Simulation summary

[DFT-r2SCAN] Cl2 F4 Na1 Sb1 in P4_2/m: electron mass (in the ab plane) = 0.77 m_e, electron mass (along c) = 1.8 m_e
[DFT-r2SCAN] KVO2(IO3)2·H2O in P2_12_12_1: shear modulus = 13.2 GPa, Young's modulus = 33.9 GPa, Poisson ratio = 0.28, density = 3.84 g/cm³, hydrostatic bulk modulus = 25.2 GPa, universal anisotropy index = 1.1
[DFT-r2SCAN] Al3 Ir2 Pd1 Sc3 in P-62m: states at Fermi level with spin-orbit coupling = 0.59 per eV per atom
[r²SCAN+rVV10] Bi2 Cu2 O4 Sr1 Te2 in I4/mmm: electrons per atom (filled shells, O 2p) = 5.0, band centre from the Fermi level (filled shells, O 2p) = -1.98 eV, electrons per atom (filled shells, Te 5s) = 1.9, band centre from the Fermi level (filled shells, Te 5s) = -11.28 eV, electrons per atom (filled shells, Te 5p) = 4.5, band centre from the Fermi level (filled shells, Te 5p) = -2.82 eV
[r²SCAN+rVV10] Y4PdTe2Se in P2/m: colour CIELAB (L*) = 57, colour CIELAB (a*) = 4, colour CIELAB (b*) = -7, colour CIELAB (C*) = 8
[DFT-r2SCAN] Mg6 Mn1 Pt5 in Immm: net moment = 0.3 μB per atom
[DFT-r2SCAN] pyrite-type PdS2 in Pa-3 (remark: elastically unstable): density = 5.44 g/cm³ [experimental value: PdS2 (Pbca): density = 4.75 g/cm³]
[DFT-r2SCAN] Sc2IrZn in P4/mmm: states at the Fermi level per eV per atom of its element (Sc 3d) = 0.66, states at the Fermi level per eV per atom of its element (Ir 5d) = 0.15, states at the Fermi level per eV per atom of its element (Zn 3d) = 0.020
[DFT-r2SCAN] Gd3Rh2Cd3 in P-62m: field gradient Vzz (Gd) = 12.0 ×10²¹ V/m², field gradient's asymmetry (Gd) = 0.08, quadrupole coupling size (Gd) = 369 MHz, highest NQR line (Gd) = 185 MHz, field gradient Vzz (Rh) = 8.62 ×10²¹ V/m², field gradient's asymmetry (Rh) = 0.00
[DFT-r2SCAN] B1 Cu1 Ir2 Y1 in P4/mmm: absorption of a small sphere in water (400 to 700 nm) = 11 μm²/μm³, absorption of a small sphere in water (700 to 1350 nm) = 4.5 μm²/μm³
[DFT-r2SCAN] As2 Ir1 Sc6 in P-62m: volume = 20 Å³ per atom
[DFT-r2SCAN] YMn6Sn6 (Y166) in P6/mmm: energy of formation = -0.2 eV per atom
[DFT-r2SCAN] Pd3Bi2S2 in C2/m: interband ε2 (0.5 eV) = 35, interband ε2 (0.75 eV) = 31, interband ε2 (1 eV) = 25, interband ε2 (1.25 eV) = 23, interband ε2 (1.5 eV) = 23, interband ε2 (2 eV) = 18
[DFT-r2SCAN] NpCm2N4 in Pbam: effective density of valence states at 300 K = 2.1e+19 per cm³, distance to the next valence band of its spin = 0.43 eV, distance to the valence top of the other spin = 0.79 eV
[r²SCAN+rVV10] CsTlCl3 (cesium thallium trichloride) in I4/m: electron mass (in the ab plane) = 0.46 m_e, electron mass (along c) = 0.37 m_e
[DFT-r2SCAN] Ir1 Ni2 Pt1 Rh4 in P4/mmm: states at the Fermi level = 1.21 per eV per atom
[DFT-r2SCAN] Au6 In2 Si1 in R-3m: states at Fermi level with spin-orbit coupling = 0.31 per eV per atom
[r²SCAN+rVV10] KSnBr3 (potassium tin tribromide) in Cmcm: hole mass (along c) = 0.38 m_e, hole mass (along a) = 0.85 m_e, hole mass (along b) = 0.87 m_e
[DFT-r2SCAN] MgRh3In2 in Cmmm: nearest neighbours (Mg–Rh) = 2.71 Å, nearest neighbours (Rh–In) = 2.74 Å
[DFT-r2SCAN] pyrite-type NiAs2 in Pa-3: plasma frequency = 2.39 eV, rms Fermi velocity = 3.97 ×10⁵ m/s, resistivity times mean free path = 35.6 ×10⁻¹⁶ Ω m²
[DFT-r2SCAN] Ag3 Au1 Zn4 in I4/mmm: volume = 16 Å³ per atom
[DFT-r2SCAN] In4 Mg3 Sn2 in C2/c: mean Bader charge (Mg) = 1.45 e, mean Bader charge (In) = -0.63 e, mean Bader charge (Sn) = -0.92 e
[DFT-r2SCAN] Y2Cu5Ga3 in Ibam: volume = 17 Å³ per atom
[DFT-r2SCAN] Al1 Ga1 in I4_1/amd: volume = 17 Å³ per atom